Computed values

We ran r2SCAN-D4//ωB97X-D3(BJ) on the prereaction complex for the ligand exchange MoBr4(g) + Si2H6(g) → MoHBr3(g) + SiH3SiH2Br(g) (triplet spin state) (remark: not checked against measurements) and found that its ΔH_298 with respect to the isolated reactants is -3.0 kJ mol⁻¹.
When C replacing O adjacent to an O vacancy in monoclinic gallia (q = +2, at one 3-coordinate O site and one 4-coordinate O site, point group C1) is calculated with RPBE at r2SCAN's lattice (remark: the structure may be metastable in r2SCAN), the C–O bond length at the defect is 1.553 Å.
When the reaction [C5H4N]* + HfCp(NMe2)3 → NMe2* + [C5H4N]Hf(C5H5)(NMe2)2* (HfCp(NMe2)3 = (cyclopentadienyl)tris(dimethylamido)hafnium) at a full inhibitor layer of pyridine (bound by pyridine → C5H4N* + ½ H2; 4.7 per nm²), less one molecule per cell, on bare W(110) (1.48 nm² cell, gas at 10 Pa) is calculated with transition-state theory on r2SCAN+rVV10 (remark: not checked against measurements; a structure isn't fully relaxed; from a constrained structure, not a true saddle; with estimated vibrations), the lg(A/s⁻¹) for the forward reaction of the adsorbed reactant, T = 250 °C is 8.2 and the log10 k_fwd (k_fwd in s⁻¹, adsorbed reactant) at 250 °C is -14.3.
When HfO2:Co (9.38 cat%) in the monoclinic P21/c phase with compensating V_O on 4.69% of sites (fully relaxed Hf29Co3O61 supercell, one special quasi-random structure) is calculated with HSE06 on r2SCAN+rVV10 geometries (remark: not checked against measurements), the theoretical E_gap (counting any defect levels) is 4.21 eV.
We ran GGA-PBEsol on Si_Pd-V_Pd pair in Pd2Si (dipalladium silicide) (P-62m, #189) (remark: the same calculation in r2SCAN missed its lab check on diffusion in compounds; its lowest form is 2 × Pd vacancy plus Si interstitial; may not be converged with the cell's size; may depend on the cell's size; the crystal distorts easily, so it may depend on the cell) and found that its effective energy of formation of the defect at 300 °C, stoichiometric crystal is 2.85 eV.
When polar Pca2₁ Hf0.5Zr0.5O2 containing Ba on 6.25% of cation sites together with compensating O-site vacancies on 3.12% of O sites (film orientation (001), biaxial strain +2%, alloy model: one Hf15Zr15Ba2O62 SQS, domain state: single, tensor axes: 1 = long axis, 3 = P direction from the fluorite reference) is calculated with DFT-LDA (remark: not checked against measurements), the 33 component of the piezoelectric stress tensor e is -2.20 C/m², the 31 component of the piezoelectric stress tensor e is -2.15 C/m², the 32 component of the piezoelectric stress tensor e is -2.17 C/m², the 15 component of the piezoelectric stress tensor e is -0.52 C/m² and the 24 component of the piezoelectric stress tensor e is 0.38 C/m².
We ran HSE06 on r2SCAN geometries on an In atom (bonded to 5 O; 2.15 Å from the defect) at an O vacancy (charge +2; the missing O was bonded to 2 In, 1 Ga and 1 Zn; nearest metals In at 2.1 Å, Zn at 2.4 Å, Ga at 2.4 Å, In at 2.7 Å and In at 3.5 Å) in a-InGaZnO (In:Ga:Zn = 2:1:1) (remark: such values missed their lab check, which had only other elements; a learned potential made the glass; the structure isn't a minimum in HSE06) and found that its C_Q (e²qQ/h) of ¹¹⁵In is 142 MHz.
We ran HSE on β-TiCu3 (after r2SCAN structural relaxation, unit cell with a < c < b) and found that its G/A (ballistic) across (111) is 0.618 ×10¹⁵ S/m².
We ran r2SCAN+rVV10 on an unsupported (101) nanosheet comprising 8 cationic layers of orthorhombic Pca21-Hf0.5Zr0.5O2 (1×2 slab, polar along c, layer-by-layer Hf/Zr ordering, each 74 Å² cell carrying 3 added F⁻ on its positive face and 3 F in place of O on its negative face) (remark: not checked against measurements; the k-mesh can miss a band edge) and found that its ionisation potential at the positive polar surface is 7.37 eV, its ionization energy of the negative polar surface is 7.05 eV, its depth of the conduction band minimum below the vacuum level of the positive polar face is 3.64 eV, its electron affinity of the negative polar surface is 3.32 eV and its theoretical E_gap (counting any surface states) is 3.73 eV.
We ran r2SCAN+rVV10//rev-vdW-DF2 on CH3CH(CH3)NCCH3 adsorbed on the Ni/Si-terminated NiSi(111) surface (remark: the same calculation in rev-vdW-DF2 missed its lab check) and found that its formation energy relative to CH4(g), NH3(g) and H2(g) is 3.25 eV.
When one N2 molecule in densified glassy SiO2 (transition state with closest guest–host pair N···O at 2.38 Å, in one cell's bottleneck, bounded by a ring of 7 Si plus 7 O and centred 1.85 Å from the nearest atom of the glass without the guest) is calculated with r2SCAN+rVV10 (remark: the glass is a bond-switching model), the maximum guest harmonic frequency in the frozen-host approximation is 2480 1/cm, the 2nd highest harmonic normal-mode frequency of the gas species with the glass network fixed is 350 1/cm, the 3rd highest harmonic vibrational wavenumber of the guest in the rigid glass is 320 1/cm, the ω_harm of the guest (4th highest mode, fixed host) is 260 1/cm and the ω_harm of the guest (5th highest mode, fixed host) is 240 1/cm.
When SiCl* → Cl* + Si* on Si-terminated PtSi(011) (b < a < c setting) is calculated with optB88-vdW//rev-vdW-DF2 (remark: not checked against measurements), the Δ_rE for separately adsorbed species is -0.22 eV.
We ran DFT-LDA on wurtzite GaN containing 25 at.% scandium relative to total cations ((0001) film, biaxial strain ε = +1%, one quasi-random cation arrangement in a Ga36Sc12N48 cell) (remark: the same calculation in r2SCAN+rVV10 missed its lab check) and found that its high-frequency relative permittivity ε_∞ perpendicular to c is 6.10 and its ion-clamped dielectric constant parallel to c is 6.26.
When diffusion of the Al interstitial or interstitialcy along the Σ5 (310)[001] symmetric tilt grain boundary in diamond-cubic Si (defect charge +1) is calculated with HSE (remark: not checked against measurements; no finite-size charge correction; not relaxed in its magnetic state), the activation energy for migration along [1-30] is 0.95 eV and the lowest-direction migration energy relative to bulk is -0.72 eV.
When Sb on Sn's site in Zn2SnO4 (P4122) is calculated with r²SCAN, the nearest-neighbour Sb–O distance, charge state +1 is 1.96 Å and the displacement of Sb from the lattice site in charge state +1 is 0.02 Å.
When silicon-doped P6₃mc ZnO with 2.08% substitution on the zinc sublattice (8.8×10²⁰ dopant atoms/cm³) (periodically doped with neutral impurities, r2SCAN cell parameters from before doping, excluding SOC) is calculated with LAK on r2SCAN geometries (remark: not checked against measurements), the shift of the valence band maximum on doping, referenced to the host atomic cores is -0.022 eV, the Bloch spectral weight of the VB edge is 85 %, the Si character of the VBM is 0.0 %, the CBM shift upon doping, with host-core alignment is -0.079 eV, the unfolded spectral weight of the conduction band minimum is 98 % and the Si character at the bottom of the conduction band is 0.7 %.